First-principles data

SrCo2Ga2, (100) thin film, approx. thickness 10 Å, Al instead of the outermost Ga; PBEsol+DMFT; largest long-lived d-shell local moment in the paramagnetic state: 0.939 μ_B; max. instantaneous d moment: 1.538 μ_B; quasiparticle mass renormalisation: 2.164